Computed values

compound; space group; case; method; remark; barrier for electrons from silicon by G0W0 at the most stable face [eV]
Dy3SbO3; C2/m; (100) surface; band alignment in G0W0 (on r²SCAN's bands); "about 0.5 eV less on a face of like energy; 4f levels left out"; 2.59